* Rb2PbCe2S6 (space group C2/m): r²SCAN+rVV10 average volume per atom 30.9 Å³ per atom
* trigonal Ac₃CuGa₂O₉ (space group P-3m1, #164): r2SCAN magnitude of m_s(Cu) with SOC 0.97 μB
* LiCd2AlTe4 (space group I-4): r²SCAN+rVV10 Cd 4d electron count per atom (filled states) 10, occupied Cd 4d band center relative to the valence band maximum -8.11 eV, Al 3p electron count per atom (filled states) 1.8, Te 5s electron count per atom (filled states) 1.8, occupied Te 5s band center relative to the valence band maximum -10.56 eV, Te 5p electron count per atom (filled states) 4.9
* monoclinic C₁₈H₁₄O (space group P2₁, #4): r²SCAN+rVV10 energy separation ΔE to the next valence band 0.00 eV